Computed values

With r²SCAN+rVV10, we obtain for GeSiN₂S [#5] a volume per atom of 14.6 A^3/atom.